{"compound": "Mo–Pb pair (neutral atoms, isolated)", "system": "lowest state found, a positive value means Pb is the positive end of the dipole", "method": "scalar-relativistic r²SCAN", "μ(R = 1.5 Å) [D]": -1.43, "μ(R = 1.6 Å) [D]": -0.43, "μ(R = 1.8 Å) [D]": -0.86, "μ(R = 2 Å) [D]": -1.20, "μ(R = 2.2 Å) [D]": -1.47, "μ(R = 2.4 Å) [D]": -1.70}
{"compound": "He–Xe pair (neutral atoms, isolated)", "system": "lowest state found, a positive value means Xe is the positive end of the dipole", "method": "scalar-relativistic r²SCAN", "μ(R = 0.1 Å) [D]": -0.03, "μ(R = 0.125 Å) [D]": 0.11, "μ(R = 0.15 Å) [D]": 0.63, "μ(R = 0.2 Å) [D]": 1.68, "μ(R = 0.25 Å) [D]": 0.41, "μ(R = 0.3 Å) [D]": 0.32}
{"compound": "gaseous Ti2(C6H15NSi)2(NMe2)4 (C6H15NSi has SMILES CC[Si]([N-2])(CC)CC)", "system": "from the crystal with space group P21/c, 2 formula units per primitive cell", "method": "rev-vdW-DF2", "dipole moment magnitude [D]": 0.00, "lowest harmonic frequency [cm^-1]": 32, "mean Ti-N bond length [Å]": 1.926, "mean bridged Ti-Ti distance [Å]": 2.798}
{"compound": "gaseous CHF2CN", "system": "name: difluoroacetonitrile", "method": "ωB97M-V without VV10//ωB97X-D3(BJ)", "permanent electric dipole moment [D]": 2.51, "orientationally averaged static electronic polarizability [Å^3]": 4.64}
{"compound": "gaseous YCl3(NCMe)", "system": "NCMe: acetonitrile", "method": "PBE0-D3(BJ)", "total dipole moment [D]": 10.24, "HOMO energy level [eV]": -8.25, "calculated frontier orbital energy gap [eV]": 6.45, "ZPE correction to the electronic energy [kJ/mol]": 130.4, "S°_298 [J/(mol K)]": 461, "harmonic ν̃ of the most intense IR band [cm^-1]": 364}
{"compound": "gaseous SiF3(OSiH3)", "method": "PBE0-D3(BJ)", "total dipole moment [D]": 2.05, "HOMO energy level [eV]": -9.70, "calculated frontier orbital energy gap [eV]": 9.01, "ZPE correction to the electronic energy [kJ/mol]": 104.3, "S°_298 [J/(mol K)]": 381, "harmonic ν̃ of the most intense IR band [cm^-1]": 1198}
{"compound": "gaseous Ga(EtCp)Me2", "system": "name: (ethylcyclopentadienyl)dimethylgallium", "method": "ωB97M-V without VV10//ωB97X-D3(BJ)", "permanent electric dipole moment [D]": 0.78}
{"compound": "Xe–Au pair (neutral atoms, isolated)", "system": "lowest state found, a positive value means Au is the positive end of the dipole", "method": "scalar-relativistic r²SCAN", "μ(R = 1.5 Å) [D]": -2.10, "μ(R = 1.6 Å) [D]": -2.15, "μ(R = 1.8 Å) [D]": -2.37, "μ(R = 2 Å) [D]": -2.61, "μ(R = 2.2 Å) [D]": -2.73, "μ(R = 2.4 Å) [D]": -2.67}
{"compound": "Cr–Sb pair (neutral atoms, isolated)", "system": "lowest state found, a positive value means Sb is the positive end of the dipole", "method": "scalar-relativistic r²SCAN", "μ(R = 1.3 Å) [D]": -1.20, "μ(R = 1.4 Å) [D]": -0.29, "μ(R = 1.5 Å) [D]": -0.84, "μ(R = 1.6 Å) [D]": -1.23, "μ(R = 1.8 Å) [D]": -2.62, "μ(R = 2 Å) [D]": -3.25}
{"compound": "an isolated pair of neutral Ru and Pb atoms", "system": "lowest electronic state found, positive if the Pb end is positive", "method": "scalar-relativistic r²SCAN", "μ(R = 0.9 Å) [D]": 2.15, "μ(R = 1 Å) [D]": -0.26, "μ(R = 1.1 Å) [D]": -0.52, "μ(R = 1.2 Å) [D]": -0.14, "μ(R = 1.3 Å) [D]": 1.15, "μ(R = 1.4 Å) [D]": 0.75}
{"compound": "gaseous Zr(OMe)4(NHMe2)", "method": "PBE0-D3(BJ)", "total dipole moment [D]": 1.50, "HOMO energy level [eV]": -7.11, "calculated frontier orbital energy gap [eV]": 6.83, "ZPE correction to the electronic energy [kJ/mol]": 682.7, "S°_298 [J/(mol K)]": 650, "harmonic ν̃ of the most intense IR band [cm^-1]": 1192}
{"compound": "gaseous Mg(acac)2(NHMe2)", "system": "acac: acetylacetonato", "method": "PBE0-D3(BJ)", "total dipole moment [D]": 2.37, "HOMO energy level [eV]": -6.20, "calculated frontier orbital energy gap [eV]": 5.46, "ZPE correction to the electronic energy [kJ/mol]": 843.3, "S°_298 [J/(mol K)]": 670, "harmonic ν̃ of the most intense IR band [cm^-1]": 1663}
{"compound": "gaseous IrHCl2", "method": "ωB97X-D3(BJ)", "magnitude of the dipole moment [D]": 0.20}
{"compound": "gaseous ReH(CO)5", "method": "PBE0-D3(BJ)", "total dipole moment [D]": 0.26, "HOMO energy level [eV]": -7.79, "calculated frontier orbital energy gap [eV]": 6.02, "ZPE correction to the electronic energy [kJ/mol]": 130.5, "S°_298 [J/(mol K)]": 446, "harmonic ν̃ of the most intense IR band [cm^-1]": 2116}
{"compound": "gaseous GeCl2(py)", "system": "name: dichloro(pyridine)germanium", "method": "ωB97M-V without VV10//ωB97X-D3(BJ)", "permanent electric dipole moment [D]": 7.77}
{"compound": "gaseous GeMe2Cl2", "method": "PBE0-D3(BJ)", "total dipole moment [D]": 3.22, "HOMO energy level [eV]": -8.49, "calculated frontier orbital energy gap [eV]": 7.95, "ZPE correction to the electronic energy [kJ/mol]": 200.5, "S°_298 [J/(mol K)]": 378, "harmonic ν̃ of the most intense IR band [cm^-1]": 412}
{"compound": "Ar–Rb pair (neutral atoms, isolated)", "system": "lowest state found, a positive value means Rb is the positive end of the dipole", "method": "scalar-relativistic r²SCAN", "μ(R = 0.2 Å) [D]": 1.32, "μ(R = 0.25 Å) [D]": 0.88, "μ(R = 0.3 Å) [D]": 0.55, "μ(R = 0.35 Å) [D]": 0.06, "μ(R = 0.4 Å) [D]": 0.04, "μ(R = 0.45 Å) [D]": 0.40}
{"compound": "gaseous InMe2(AsH3)", "system": "name: (arsine)dimethylindium", "method": "ωB97M-V without VV10//ωB97X-D3(BJ)", "permanent electric dipole moment [D]": 2.51}
{"compound": "an isolated pair of neutral N and Re atoms", "system": "lowest electronic state found, positive if the Re end is positive", "method": "scalar-relativistic r²SCAN", "μ(R = 1.1 Å) [D]": -0.41, "μ(R = 1.2 Å) [D]": 0.58, "μ(R = 1.3 Å) [D]": 0.23, "μ(R = 1.4 Å) [D]": 1.01, "μ(R = 1.5 Å) [D]": 1.63}
{"compound": "gaseous AsMe2(vinyl)", "method": "PBE0-D3(BJ)", "total dipole moment [D]": 0.91, "HOMO energy level [eV]": -6.71, "calculated frontier orbital energy gap [eV]": 6.44, "ZPE correction to the electronic energy [kJ/mol]": 304.9, "S°_298 [J/(mol K)]": 364, "harmonic ν̃ of the most intense IR band [cm^-1]": 987}
{"compound": "Li–Ta pair (neutral atoms, isolated)", "system": "lowest state found, a positive value means Ta is the positive end of the dipole", "method": "scalar-relativistic r²SCAN", "μ(R = 0.4 Å) [D]": 0.77, "μ(R = 0.45 Å) [D]": 0.71, "μ(R = 0.5 Å) [D]": 0.92, "μ(R = 0.6 Å) [D]": 1.40, "μ(R = 0.7 Å) [D]": 1.79, "μ(R = 0.8 Å) [D]": 1.96}
{"compound": "an isolated pair of neutral Be and B atoms", "system": "lowest electronic state found, positive if the B end is positive", "method": "scalar-relativistic r²SCAN", "μ(R = 0.6 Å) [D]": -1.55, "μ(R = 0.7 Å) [D]": -1.84, "μ(R = 0.8 Å) [D]": -2.01, "μ(R = 0.9 Å) [D]": -2.01, "μ(R = 1 Å) [D]": -1.91, "μ(R = 1.1 Å) [D]": -1.70}
{"compound": "gaseous SeMe(OtBu)", "method": "PBE0-D3(BJ)", "total dipole moment [D]": 1.59, "HOMO energy level [eV]": -6.09, "calculated frontier orbital energy gap [eV]": 5.52, "ZPE correction to the electronic energy [kJ/mol]": 427.8, "S°_298 [J/(mol K)]": 408, "harmonic ν̃ of the most intense IR band [cm^-1]": 1211}
{"compound": "gaseous SiH3(NH2)", "system": "name: aminosilane", "method": "ωB97M-V without VV10//ωB97X-D3(BJ)", "permanent electric dipole moment [D]": 1.26}
{"compound": "gaseous SbCl5", "system": "from the crystal with space group C2221", "method": "rev-vdW-DF2", "dipole moment magnitude [D]": 0.00, "lowest harmonic frequency [cm^-1]": 53, "mean Sb-Cl bond length [Å]": 2.350}
{"compound": "an isolated pair of neutral Co and La atoms", "system": "lowest electronic state found, positive if the La end is positive", "method": "scalar-relativistic r²SCAN", "μ(R = 1.3 Å) [D]": 3.73, "μ(R = 1.4 Å) [D]": 3.35, "μ(R = 1.5 Å) [D]": 3.09, "μ(R = 1.6 Å) [D]": 3.09, "μ(R = 1.8 Å) [D]": 3.56, "μ(R = 2 Å) [D]": 4.14}
{"compound": "gaseous SnF4(AsH3)", "system": "name: (arsine)tetrafluorotin", "method": "ωB97M-V without VV10//ωB97X-D3(BJ)", "permanent electric dipole moment [D]": 6.16}
{"compound": "S–Kr pair (neutral atoms, isolated)", "system": "lowest state found, a positive value means Kr is the positive end of the dipole", "method": "scalar-relativistic r²SCAN", "μ(R = 0.2 Å) [D]": -1.07, "μ(R = 0.25 Å) [D]": -2.64, "μ(R = 0.3 Å) [D]": -2.59, "μ(R = 0.35 Å) [D]": -1.31, "μ(R = 0.4 Å) [D]": -1.14, "μ(R = 0.45 Å) [D]": 0.05}
{"compound": "Ga–Hg pair (neutral atoms, isolated)", "system": "lowest state found, a positive value means Hg is the positive end of the dipole", "method": "scalar-relativistic r²SCAN", "μ(R = 2.4 Å) [D]": 0.42, "μ(R = 2.6 Å) [D]": 0.40}
{"compound": "gaseous C2H6", "method": "ωB97X-D3(BJ)", "magnitude of the dipole moment [D]": 0.00}
{"compound": "gaseous Sr(EtCp)2", "method": "PBE0-D3(BJ)", "total dipole moment [D]": 1.60, "HOMO energy level [eV]": -5.81, "calculated frontier orbital energy gap [eV]": 5.20, "ZPE correction to the electronic energy [kJ/mol]": 729.2, "S°_298 [J/(mol K)]": 543, "harmonic ν̃ of the most intense IR band [cm^-1]": 762}
{"compound": "gaseous GaOBr", "system": "name: bromooxogallium", "method": "ωB97M-V without VV10//ωB97X-D3(BJ)", "permanent electric dipole moment [D]": 4.08}